First-principles data

Calculations on the rubidium actinium neptunium oxide Rb2AcNp2O7 (P21, no. 4) with r2SCAN+U yield a volume of 18.3 Å³/atom.
With r2SCAN, we obtain for the Zr-Pt-Cu compound Zr4PtCu3 (Pmm2, no. 25) a volume of 18.0 Å³/atom.